Simulation summary

We ran r²SCAN on CaLaCu2Si2 (space group P-3m1) and found that its bulk modulus is 75 GPa.
We ran r2SCAN+rVV10 on C11H11NO6 (space group P-1) and found that its volume is 9.1 Å³ per atom.
When BaSrPdIn (space group R3m) is calculated with r2SCAN+rVV10, the magnetisation is 0.007 T and the spin polarisation at Fermi level is -30 %.
We ran r²SCAN on Ag2VO2(PO4) (space group C2/m) and found that its electron effective mass is 5.10 electron masses.